First-principles data

| Compound | Case | Functional | Remark | Result |
|---|---|---|---|---|
| tetragonal HfO<sub>2</sub> in P42/nmc with non-compensating O vacancies at 3.12% of the O sites | in-plane lattice fixed to that of the (111)-oriented polar phase under 0% biaxial strain, own lowest-energy orientation, Hf<sub>32</sub>O<sub>62</sub> supercell | r²SCAN+rVV10 | - | mean Z* of Hf 5.17 e; mean Z* of O -2.67 e |
| polar orthorhombic (Pca21) HfO2 | (111) film at -3% biaxial strain | r²SCAN+rVV10 | - | mean Z* of Hf 5.21 e; mean Z* of O -2.60 e |
| tetragonal Hf<sub>0.25</sub>Zr<sub>0.75</sub>O<sub>2</sub> in P42/nmc with non-compensating O vacancies at 6.25% of the O sites | stress-free, Zr<sub>24</sub>Hf<sub>8</sub>O<sub>60</sub> SQS supercell, one configuration | r²SCAN+rVV10 | - | mean Z* of Hf 5.53 e; mean Z* of Zr 5.11 e; mean Z* of O -2.78 e |
| tetragonal Hf<sub>0.5</sub>Zr<sub>0.5</sub>O<sub>2</sub> in P42/nmc with non-compensating O vacancies at 1.56% of the O sites | 0% biaxial strain relative to the polar phase's (001) plane, lowest-energy orientation for this phase, one Hf<sub>16</sub>Zr<sub>16</sub>O<sub>63</sub> SQS cell | r²SCAN+rVV10 | - | mean Z* of Hf 5.34 e; mean Z* of Zr 5.26 e; mean Z* of O -2.69 e |
| tetragonal HfO<sub>2</sub> in P42/nmc with non-compensating O vacancies at 1.56% of the O sites | supercell of Hf<sub>32</sub>O<sub>63</sub>, σ<sub>ij</sub> = 0 for all components | r²SCAN+rVV10 | - | mean Z* of Hf 5.24 e; mean Z* of O -2.66 e |
| monoclinic (P21/c) Hf0.5Zr0.5O2 with Se on 3.12% of the anion sites | stress-free, Hf<sub>16</sub>Zr<sub>16</sub>O<sub>62</sub>Se<sub>2</sub> SQS supercell, one configuration | r²SCAN+rVV10 | - | mean Z* of Hf 5.24 e; mean Z* of Zr 5.24 e; mean Z* of O -2.65 e; mean Z* of Se -1.81 e |
| tetragonal (P42/nmc) Hf0.5Zr0.5O2 with S on 6.25% of the anion sites | stress-free, Hf<sub>16</sub>Zr<sub>16</sub>O<sub>60</sub>S<sub>4</sub> SQS supercell, one configuration | r²SCAN+rVV10 | the tetragonal cell is distorted, and is tetragonal only on average | mean Z* of Hf 5.27 e; mean Z* of Zr 5.31 e; mean Z* of O -2.69 e; mean Z* of S -1.94 e |
| Al<sub>0.67</sub>Sc<sub>0.33</sub>N (wurtzite), Ca content 2.08% and Hf content 2.08% of cation sites | stress-free, Al<sub>30</sub>Sc<sub>16</sub>HfCaN<sub>48</sub> SQS supercell, one configuration | r²SCAN+rVV10 | - | mean Z*<sub>⊥</sub>(Hf), perpendicular to c 3.64 e; mean Z*<sub>zz</sub> of Hf (z ∥ c) 4.46 e; mean Z*<sub>⊥</sub>(N), perpendicular to c -2.77 e; mean Z*<sub>zz</sub> of N (z ∥ c) -2.95 e |
| monoclinic P21/c Hf<sub>0.5</sub>Zr<sub>0.5</sub>O<sub>2</sub> | 0% biaxial strain relative to the polar phase's (111) plane, lowest-energy orientation for this phase, one Hf<sub>16</sub>Zr<sub>16</sub>O<sub>64</sub> SQS cell | r²SCAN+rVV10 | the monoclinic phase is strongly distorted | mean Z* of Hf 5.24 e; mean Z* of Zr 5.31 e; mean Z* of O -2.64 e |
| tetragonal Hf<sub>0.75</sub>Zr<sub>0.25</sub>O<sub>2</sub> in P42/nmc with non-compensating O vacancies at 6.25% of the O sites | stress-free, Hf<sub>24</sub>Zr<sub>8</sub>O<sub>60</sub> SQS supercell, one configuration | r²SCAN+rVV10 | the cell is held, and may deform if free | mean Z* of Hf 5.32 e; mean Z* of Zr 4.50 e; mean Z* of O -2.73 e |
| ferroelectric orthorhombic (Pca2_1) HfO<sub>2</sub> with 1.56% uncompensated oxygen vacancies (per O site) | (001) film under -2% biaxial epitaxial strain, Hf<sub>32</sub>O<sub>63</sub> cell | r²SCAN+rVV10 | - | mean Z* of Hf 5.18 e; mean Z* of O -2.63 e |
| monoclinic HfO<sub>2</sub>, space group P21/c, anion-doped with nitrogen (3.12% of anion sites) and containing 1.56% compensating oxygen vacancies | in-plane lattice fixed to that of the (111)-oriented polar phase under 0% biaxial strain, own lowest-energy orientation, Hf<sub>32</sub>O<sub>61</sub>N<sub>2</sub> supercell | r²SCAN+rVV10 | the monoclinic phase is strongly distorted | mean Z* of Hf 5.16 e; mean Z* of N -3.09 e; mean Z* of O -2.61 e |